Q: What does r2SCAN+rVV10 give for Pca2₁ ZrO$_{2}$ (polar-phase (011) in-plane lattice, ε$_{∥}$ = -3%, this phase in its lowest-energy epitaxial orientation)?
A: The effective number of nearest neighbors of Zr is 6.8, the mean interatomic distance from Zr to its bonded neighbors is 2.127 angstrom, the effective number of nearest neighbors of O is 3.4 and the mean interatomic distance from O to its bonded neighbors is 2.126 angstrom.